First-principles data

formula	space group	case	functional	theoretical largest energy gap near the Fermi level [eV]	theoretical HOMO-LUMO gap [eV]	experiment
tetragonal BaTiO3	P4mm	Hf substituting for Ti, 12.5% Hf	ωB97X	8.454	8.454	undoped BaTiO3 (P4mm): band gap 3.1 eV (bulk)
tetragonal Ba6ZrO8	I4/mmm	strontium at the barium position, 1 out of 12	HSE06	4.061	4.061	-